Computed values

Within r²SCAN+rVV10//rev-vdW-DF2, HCO on Si-terminated NiSi2(111) (remark: the same calculation in rev-vdW-DF2 missed its lab check) is found to have a formation energy (against CH4(g), H2O(g) and H2(g)) of 1.90 eV.

Within ωB97M-V/SMD//B3LYP-D4 with no outer waters, aqueous-phase [ZrF(OH)3(H2O)2] (distorted octahedral, singlet) is found to have an intrinsic atomic orbital charge on Zr of 1.74 e, an intrinsic atomic orbital charge on the F ligand of -0.59 e, a mean intrinsic atomic orbital charge per water ligand of 0.16 e, a mean intrinsic atomic orbital charge per hydroxide ligand of -0.49 e and an intrinsic atomic orbital charge on the most positive H of 0.436 e.